DFT results

- 6R-PbI₂ (R-3m): LDA conduction-band effective mass 0.32 m₀
- double perovskite LiLa₂RuO₆, (010) biaxial strain, ε = -2.25%: vdW-DF2 conduction-band effective mass 1.55 m₀
- Si2P2O (Cmc21), -1% biaxial strain in the (001) plane: TPSS conduction-band effective mass 0.45 m₀
- In₂Ge₂O₇ (Fd-3m): r2SCAN conduction-band effective mass 0.22 m₀
- SiGe₃N₄O₂ (P1), -1.6% [010] uniaxial strain: PBE conduction-band effective mass 0.37 m₀
- Bi₂FeScO₆ (R3): PBE (remark: doubtful) conduction-band effective mass 3.76 m₀
- MgSnO2 (P4mm): rev-vdW-DF2 conduction-band effective mass 0.61 m₀
- InTaCl₈ (P2): PBE (remark: doubtful) conduction-band effective mass 2.14 m₀
- rhombohedral Ba₂BiTaO₆: PBEsol conduction-band effective mass 0.48 m₀
- Ge3Si3N8 (Pm), -1.2% biaxial strain in the (100) plane: PBE+D3(BJ) conduction-band effective mass 0.42 m₀
- YSc₂InN₄ (P2/m), ε_biax = +3.6% in the (001) plane, all other strains zero: r2SCAN conduction-band effective mass 0.35 m₀
- cubic BaHfS₃: PBEsol conduction-band effective mass 0.21 m₀
- Sb₂Se₃ (Pnma), (100) biaxial strain, ε = +1%: PBE+D3(BJ) (remark: doubtful) conduction-band effective mass 0.49 m₀ [observed: unstrained Sb2Se3 (Pnma): electron mass 2.2 m_e]
- ordered Ge₀.₅Si₂.₅N₄ (Pm), (001) biaxial strain, ε = -1.5%: PBE conduction-band effective mass 0.47 m₀
- WMoS2Se2 (P3m1), at 1 GPa: WC conduction-band effective mass 0.51 m₀
- La3Ti2N3O4 (I-4m2): PBE conduction-band effective mass 0.46 m₀